DFT results

band alignment (HSE06, as a correction to r2SCAN+rVV10) run on (010) InYF6 surface (P2_1/m, no. 11) finished: HSE06 limiting barrier height for carriers from GaAs = -0.05 eV, conduction-band discontinuity with respect to GaAs (HSE06 hybrid functional, lowest-energy surface) = -0.05 eV, HSE06 valence band offset (hole barrier) from GaAs at the most stable surface = 5.65 eV
band alignment (HSE06, as a correction to r2SCAN+rVV10) run on (11-20) ReWScO8 surface (P3m1, no. 156) finished: HSE06 limiting barrier height for carriers from GaAs = -0.45 eV, conduction-band discontinuity with respect to GaAs (HSE06 hybrid functional, lowest-energy surface) = -0.45 eV, HSE06 valence band offset (hole barrier) from GaAs at the most stable surface = 3.58 eV
band alignment (HSE06, as a correction to r2SCAN+rVV10) run on (10-10) GaInO3 II surface finished: HSE06 limiting barrier height for carriers from GaAs = -0.13 eV, conduction-band discontinuity ΔEC with respect to GaAs (HSE06 hybrid functional) = -0.13 eV, HSE06 hole injection barrier from GaAs = 2.02 eV
band alignment (HSE06, as a correction to r2SCAN+rVV10) run on (001) InBr2F surface (C2/m, no. 12) finished: HSE06 limiting barrier height for carriers from GaAs = -0.33 eV, conduction-band discontinuity ΔEC with respect to GaAs (HSE06 hybrid functional) = -0.33 eV, HSE06 hole injection barrier from GaAs = 2.78 eV